Calculated properties

monoclinic La3Au2Pb4 (C2/m)
functional: r²SCAN
mean Pb-site bond distance (CN = 3): 2.930 Å

monoclinic SnPb7Se4Te4 (Pm)
functional: r²SCAN+rVV10
mean Pb-site bond distance (CN = 3): 3.102 Å